When F6 Sn1 Zn1 [R-3] is calculated with DFT-PBEsol, the formation energy from the elements is -2.06 eV atom⁻¹.
We ran DFT-HSE06 on YRu2P2 [I4/mmm] (on the lattice of ScRu2P2) and found that its N(E) within ~0.2 eV of EF is 0.281 states/eV per atom.
When Al1 Mg1 Pt2 [P4/mmm] is calculated with MACE-MPA-0 (machine-learned potential), the modulus of rigidity (Hill average) is 63.20 GPa, the polycrystalline Young's modulus (Hill) is 164.6 GPa, the C11 is 217.8 GPa, the C12 is 93.57 GPa, the C13 is 107.9 GPa and the C33 is 195.7 GPa.
We ran DFT-PBEsol on ordered In0.75Ga0.25As0.75Sb0.25 [Pmm2] (at the lattice parameters of In3GaP3Sb) and found that its lowest Γ-point phonon frequency excluding acoustic modes (imaginary reported as negative) is 22.94 1/cm.
We ran AM05 on Au4 Zn3 Zr1 [P4/mmm] and found that its N(E) within ~0.2 eV of EF is 0.444 states/eV per atom.
We ran DFT-r2SCAN on Ba1 Cu2 Mg1 [C2/m] and found that its N(E) within ~0.4 eV of EF is 0.504 states/eV per atom.
When ordered Cs0.5K0.5Br0.5I0.5 [R3m] is calculated with DD-r²SCANH, the calculated band gap is 6.55 eV.
We ran DFT-PBEsol on Al3 La4 Ni1 [Pmm2] (at the lattice parameters of La4NiGa3) and found that its calculated band gap is 0.00 eV.
We ran PET-OMat-S (machine-learned potential) on Ge1 Mg2 O4 [Fd-3m] (at 9 GPa) and found that its lowest Γ-point phonon frequency excluding acoustic modes (imaginary reported as negative) is 208.8 1/cm, its directionally averaged lattice thermal conductivity κL at room temperature is 43.76 W/(m K) and its average κL at room temperature (isotopically pure) is 46.48 W/(m K).
We ran MACE-MPA-0 (machine-learned potential) on Al3 La1 Ni2 [P6/mmm] (remark: without LO-TO splitting) and found that its highest Γ-point phonon frequency is 344 1/cm.
We ran DFT-PBEsol on Cl1 F5 Sn2 [I4mm] (remark: without LO-TO splitting) and found that its highest Γ-point phonon frequency is 511 1/cm.
When K2PbGeBr6 [R3] (at 3 GPa) is calculated with DFT-PBEsol (remark: without LO-TO splitting), the highest Γ-point phonon frequency is 178 1/cm.